Formula  Case  Theory  Remark  Result
nonpolar Pbcn Hf0.5Zr0.5O2 with cation-site fractions of 12.5% Mo and 6.25% compensating vacancies  stress-free, one quasi-random Zr14Hf12Mo4O64 cell  HSE06 on r2SCAN+rVV10 geometries  not checked against measurements  calculated band-gap energy (counting any defect levels) 3.26 eV
layered hexagonal GaN doped with 16.7 cat% B, held flat  clamped to the wurtzite phase's (0001) plane at -2% biaxial strain, one quasi-random Ga40B8N48 cell  r2SCAN  the same calculation in HSE06 missed its lab check  calculated band-gap energy (counting any defect levels) 2.46 eV
polar orthorhombic (Pca21) ZrO2 with Lu on 12.5% of the cation sites and Nb on 12.5% of the cation sites  stress-free, one quasi-random Zr24Lu4Nb4O64 cell  PBEsol  not checked against measurements  calculated band-gap energy (counting any defect levels) 3.02 eV
polar orthorhombic (Pca21) Hf0.5Zr0.5O2 with Ti on 6.25% of the cation sites  (111) film at +3% biaxial strain, one quasi-random Hf15Zr15Ti2O64 cell, uniform polarization reversal with the polar and spacer layers swapping roles  HSE06 on r2SCAN+rVV10 geometries  another path to the same state is lower  calculated band-gap energy (at the transition state) 5.08 eV
180-degree domain wall on (11-20) in R3c-phase LiNbO3  the Y wall, at +1% biaxial strain across the polar axis  HSE06 on r2SCAN+rVV10 geometries  not checked against measurements  calculated band-gap energy (of a single domain, on the supercell's k-mesh) 5.00 eV; calculated band-gap energy (with the walls, on the supercell's k-mesh) 4.50 eV; VBM shift relative to a single domain 0.07 eV; CBM relative to the single-domain CBM -0.43 eV
Ba-doped polar orthorhombic HfO2 (Pca2₁) with Ba on 3.12% of cation sites and charge-compensating vacancies on 1.56% of O sites  (111) film at -1% biaxial strain, one quasi-random Hf31BaO63 cell  HSE06 on r2SCAN+rVV10 geometries  not checked against measurements  calculated band-gap energy (counting any defect levels) 5.56 eV
rutile TiO2 with 2 Al for Ti and 1 O vacancy in 16 formula units  lowest arrangement found, (101) film at +1% biaxial strain, space group P1  DD-PBE0 on r2SCAN+rVV10 geometries  not checked against measurements; the rutile cell can't hold a distortion that may lower it; for one orientation of the dopants  calculated band-gap energy 3.34 eV
wurtzite AlN containing 16.7 at.% gadolinium relative to total cations  (0001) film at 0% biaxial strain, one quasi-random Al40Gd8N48 cell, uniform polarization reversal through the layered hexagonal structure  HSE06 on r2SCAN+rVV10 geometries  4f levels left out  calculated band-gap energy (at the transition state) 3.15 eV
monoclinic (P21/c) HfO2 with Yb on 6.25% of the cation sites and compensating vacancies on 1.56% of the O sites  stress-free, one quasi-random Hf30Yb2O63 cell  r2SCAN+rVV10  not checked against measurements; 4f levels left out  calculated band-gap energy (counting any defect levels) 4.00 eV
antipolar orthorhombic (Pbca) ZrO2 doped with 3.12 cat.% Ca, charge-compensated by oxygen vacancies on 1.56% of the O sites  clamped to the polar phase's (001) plane at +2% biaxial strain, in its own lowest orientation, one quasi-random Zr31CaO63 cell  PBEsol  not checked against measurements  calculated band-gap energy (counting any defect levels) 3.68 eV
3-layer stack of GaSe in AbbA BccB AbbA stacking  sites lettered from the bottom, anions in capitals  r2SCAN+rVV10  not checked against measurements  calculated band-gap energy 1.82 eV
polar orthorhombic (Pca21) HfO2 with Al on 3.12% of the cation sites and Nb on 3.12% of the cation sites  stress-free, one quasi-random Hf30AlNbO64 cell  r2SCAN  not checked against measurements  calculated band-gap energy (counting any defect levels) 3.45 eV
PbTiO3 (perovskite)  (001) film at -1% biaxial strain, space group P4mm  HSE06 on r2SCAN+rVV10 geometries  not checked against measurements; functionals give different space groups  calculated band-gap energy 2.94 eV
wurtzite AlN with La on 25% of the cation sites, with the dopants confined to every second basal plane  stress-free, Al36La12N48 cell  HSE06 on r2SCAN+rVV10 geometries  this method missed its lab check  calculated band-gap energy (counting any defect levels) 2.69 eV
polar orthorhombic (Pca21) ZrO2 with Al on 3.12% of the cation sites and Ta on 3.12% of the cation sites  stress-free, one quasi-random Zr30AlTaO64 cell  PBEsol  not checked against measurements  calculated band-gap energy (counting any defect levels) 3.58 eV
wurtzite GaN with a Sc cation site fraction of 16.7% and every dopant column along c fully occupied  stress-free, Ga40Sc8N48 cell  HSE06 on r2SCAN+rVV10 geometries  this method missed its lab check  calculated band-gap energy (counting any defect levels) 3.61 eV